Simulation summary

crystal  functional  remark  log10 k_HPL at 100 °C (k in cm³/molecule/s)  log10 k_HPL at 200 °C (k in cm³/molecule/s)  log10 k_HPL at 300 °C (k in cm³/molecule/s)  log10 k_HPL at 400 °C (k in cm³/molecule/s)
gas-phase formation of Mo(OH)₄Cl and HCl from Mo(OH)₃Cl₂ and H₂O by protonolysis  transition-state theory with Eckart tunneling on CCSD(T)//ωB97X-D3(BJ)  the same calculation in ωB97M-V missed its lab check on rates; its basis overbinds saddles with such heavy atoms, so the barrier is probably too low  -17.1  -16.4  -15.9  -15.6